First-principles data

Task: estimate the MACE-MPA-0 (machine-learned potential) result for the Pd2IrTe6 (10-10) surface in #162 (6.2 Å thick).
Answer: E_surf 0.5 J/m2

Task: estimate the MACE-MPA-0 (machine-learned potential) result for a neutral missing scandium atom in ScCeSb in #139 (30 atoms per supercell, pure elements as reference).
Answer: formation energy E_f 1.0 eV